{"formula": "Sc3SbTe3", "sg": "No. 214", "case": "pair: Sb Te", "xc": "a learned potential", "cost of the cheapest exchange of two atoms by a learned potential, in cells that it relaxed and DFT didn't [eV]": 0.67, "height of the lowest other order in the smallest cells, or in any if it lies clearly below the crystal, by a learned potential, in cells that it relaxed and DFT didn't [meV per atom]": 23}
{"formula": "YZrGa4", "sg": "No. 119", "case": "pair: Y Zr", "xc": "a learned potential", "cost of the cheapest exchange of two atoms by a learned potential, in cells that it relaxed and DFT didn't [eV]": -0.05, "height of the lowest other order in the smallest cells, or in any if it lies clearly below the crystal, by a learned potential, in cells that it relaxed and DFT didn't [meV per atom]": -7}
{"formula": "NaBaZrSbO6", "sg": "No. 129", "case": "pair: Ba Na", "xc": "a learned potential", "cost of the cheapest exchange of two atoms by a learned potential, in cells that it relaxed and DFT didn't [eV]": 0.14, "height of the lowest other order in the smallest cells, or in any if it lies clearly below the crystal, by a learned potential, in cells that it relaxed and DFT didn't [meV per atom]": -2}
{"formula": "Ti4MoN5", "sg": "No. 87", "case": "pair: Mo Ti", "xc": "a learned potential", "cost of the cheapest exchange of two atoms by a learned potential, in cells that it relaxed and DFT didn't [eV]": -0.29, "height of the lowest other order in the smallest cells, or in any if it lies clearly below the crystal, by a learned potential, in cells that it relaxed and DFT didn't [meV per atom]": -11}